{"formula": "CaTiMo(PO4)3", "sg": "R3c", "xc": "r2SCAN+U", "main component V_zz of the EFG tensor at P [×10²¹ V/m²]": 2.00, "EFG asymmetry (P)": 0.87}